First-principles data

[RPBE] θ-CuAl2 symmetric tilt grain boundary (101)[010] with substitutional Ni on Cu sites, 1.08 solute atoms/nm² (remark: not checked against measurements; a lower structure of the clean boundary exists): segregation energy from the same sort of site in bulk CuAl2 (negative if bound) (most stable site) = -0.10 eV